First-principles data

| compound | space group | functional | mean net atomic charge of La from Bader analysis [e] | mean net atomic charge of Cu from Bader analysis [e] | mean net atomic charge of Au from Bader analysis [e] |
|---|---|---|---|---|---|
| AuCu5La6 | #71 | DFT-r2SCAN | 1.26 | -1.19 | -1.63 |